DFT results

O vacancy near the interface of a SiO2 layer on the polar faces of Al0.25Ga0.75N, 5.8 Å into the amorphous SiO2 from interface 2, the N face, (000-1), of Al0.25Ga0.75N against SiO2, at a site bonded to 2 Si
functional: HISS
remark: one site in one model; a metastable level in HSE06; a nearby site is lower; a lower state of another sort isn't counted; not converged with the cell's size; the same calculation in HSE06 missed its lab check
transition level above valence band of Al0.25Ga0.75N (+2/+1): 1.84 eV

Al vacancy near the interface of a Si3N4 layer on the polar faces of Al0.25Ga0.75N, 3.9 Å into the Al0.25Ga0.75N from interface 2, the N face, (000-1), of Al0.25Ga0.75N against Si3N4, at a site bonded to 4 N
functional: TASK
remark: one site in one model; a metastable level in HSE06; the defect moves or rebonds away from this site; the same calculation in HSE06 missed its lab check
transition level above valence band of Al0.25Ga0.75N (+3/+2): 0.58 eV

interstitial H near the interface of Al2O3 on Al0.25Ga0.75N(0001), 2.4 Å into the Al0.25Ga0.75N from interface 2, the N face, (000-1), of Al0.25Ga0.75N against Al2O3, bonded to 1 N at charge +1, bonded to 2 Al + 1 Ga at charge -1
functional: HISS
remark: one site in one model; a metastable level in HSE06; the same calculation in HSE06 missed its lab check
transition level above valence band of Al0.25Ga0.75N (0/-1): 2.28 eV